Q: What does DFT-PBEsol give for Zn6S2Te3Se [#1]?
A: The calculated bandgap is 1.17 eV.

Q: What does TASK give for HgVBr4 [#12] (remark: not the ground state)?
A: The largest atomic spin magnetic moment is 2.738 Bohr magnetons.

Q: What does DFT-r2SCAN give for AlInGa2N2As2 [Pm]?
A: The mean bond length at the In site for 2-fold coordination is 2.179 Å and the mean bond length at the Al site for 2-fold coordination is 2.035 Å.

Q: What does r2SCAN+D3(BJ)+SOC give for VTi3C2P2 [#156]?
A: The mean atomic volume is 12.0 Å³/atom.